With LAK ΔSCF on r²SCAN geometries, we obtain for an O atom (of a hydroxyl; neighbours Zn at 1.90 Å (which has 4 O), Zn at 2.18 Å (5 O), Zn at 2.30 Å (5 O); H at 0.972 Å; 0.97 Å from the defect) at interstitial H (charge -1; as a hydroxyl; nearest metals Zn at 2.4 Å, Zn at 2.7 Å, Zn at 2.7 Å, In at 2.8 Å and In at 2.9 Å) in a-In-Zn-O (cation ratio In:Zn = 2:1) (remark: a learned potential made the glass; it may ionize in a larger cell; metals trap two of the electrons, and in HSE06 such forms are almost never as stable as charge +1; includes a lasting rearrangement of the glass; without the cell's charged background, about 0.2 eV higher per unit of positive charge) an O 1s BE shift vs. mean O BE of the defect-free film of 1.15 eV.
Calculations on an O atom (in C5HF6O2; bonded to C; accepting an H bond from O) of reacted hexafluoroacetylacetone (enol) (split into C5HF6O2 (on Hf) and H (on O)) on aminated m-HfO₂(001) surface with bridging NH₂ and bridging OH coverages of 3.8 and 3.8 nm⁻², respectively (adsorbed at a surface density of 0.95 × 10¹⁴ per cm²) with r²SCAN ΔSCF on r²SCAN+rVV10 geometries (remark: not checked against measurements; the surface is metastable, as it has a lower form; other products may be lower) yield a core-level O 1s binding-energy shift relative to O bonded to C in gaseous Hhfac of -2.59 eV, an initial-state part of the O 1s shift (relative to O bonded to C in gaseous Hhfac) of -1.27 eV and a final-state relaxation contribution to the O 1s core-level shift, referenced to O bonded to C in the free Hhfac molecule of -1.32 eV.
With r²SCAN ΔSCF, we obtain for an O atom (neighbours In at 2.07 Å (which has 5 O), In at 2.07 Å (6 O), In at 2.26 Å (6 O), In at 2.48 Å (6 O); 2.74 Å from the defect) at an O vacancy (charge +2; the missing O was bonded to 1 In and 2 Zn; nearest metals In at 2.2 Å, Zn at 2.3 Å, Zn at 2.5 Å, In at 3.2 Å and In at 3.7 Å) in a-In-Zn-O (cation ratio In:Zn = 5:1) (remark: not checked against measurements; a learned potential made the glass; without the cell's charged background, about 0.2 eV higher per unit of positive charge) an O 1s BE shift vs. mean O BE of the defect-free film of 0.26 eV.
Calculations on an O atom (in C2H7O3Si; bonded to H and O; accepting an H bond from O, donating an H bond to O) of the adsorbed product of the step O-SiHMe2* + O3 → O-SiMe2(OOOH)* (earlier: SiH2Me2 binds at O-H and loses H as H2) on low-cristobalite SiO₂ (101) facet terminated by single silanols at 4.9/nm² (adsorbed at a surface density of 0.61 × 10¹⁴ per cm²) with r²SCAN ΔSCF on r²SCAN+rVV10 geometries (remark: not checked against measurements; the product may have lower forms; less sure, as electrons probably drifted into a level that the hole pulls down) yield a BE(O 1s) − BE(O 1s, O bonded to O in O₃ gas) of -2.40 eV and a core-hole relaxation part of ΔE_B(O 1s) w.r.t. O bound to a neighbouring O in gas-phase O₃ of -1.30 eV.
Calculations on an O atom (bonded to 1 S at 1.53 Å and 1 Ga at 1.92 Å with an angle of 131°; bonded to the added S; 3.4 Å into the amorphous InGaZnO4 from the interface) at an O vacancy with added S (charge +6; 2.8 Å into the amorphous InGaZnO4 from the interface) in a stack of amorphous InGaZnO₄ with an amorphous SiO₂ overlayer with r²SCAN ΔSCF on HSE06 geometries (remark: atoms' shifts narrowly missed their lab check; one small model of the interface; includes a wider rearrangement of the stack; an unsure alignment; atoms move off their sites; the passivant doesn't stay bonded at the defect) yield a ΔE_B(O 1s) referenced to the average line position inside the a-InGaZnO₄ layer without the defect of 2.55 eV.
With r²SCAN ΔSCF, we obtain for O-site N neighboring H at an interstitial site (N(O)–Hᵢ) in hexagonal germanium oxide (charge 0, atom: O with 2 Ge at 1.76 to 1.77 Å, 2.2 Å from the defect) (remark: such values missed their lab check) a binding-energy shift of the O 1s photoemission peak from its position in the defect-free material of 0.14 eV, an initial-state contribution to the O 1s core-level shift relative to the perfect crystal of 0.18 eV and a final-state contribution to the O 1s core-level shift relative to the perfect crystal of -0.04 eV.
Calculations on Ga on In's site next to Zr on In's site in bixbyite In2O3 (space group Ia-3) (charge +1, on the In site with 6 O at 2.18 Å and the In site with 6 O at 2.13 to 2.23 Å, atom: O with 1 Zr at 2.08 Å, 1 Ga at 2.11 Å and 2 In at 2.29 Å, 2.1 Å from the defect) with r²SCAN ΔSCF (remark: such values missed their lab check) yield a binding-energy shift of the O 1s photoemission peak from its position in the defect-free material of 0.39 eV, an initial-state contribution to the O 1s core-level shift relative to the perfect crystal of 0.36 eV and a final-state contribution to the O 1s core-level shift relative to the perfect crystal of 0.03 eV.
Calculations on an added O atom (bonded to 2 Si at 1.61 to 1.62 Å with an angle of 152°; 1.4 Å into the amorphous SiO2 from the Si/SiO2 interface at the channel's upper face) at interstitial O (charge 0; 1.4 Å into the amorphous SiO2 from the Si/SiO2 interface at the channel's upper face) in a stack of HfO2/SiO2 on Si(001) with HSE06 ΔSCF (remark: atoms' shifts narrowly missed their lab check; one small model of the interface; atoms move off their sites) yield an O 1s core-level shift relative to the mean binding energy inside the defect-free amorphous SiO₂ on the channel's upper face of -0.26 eV.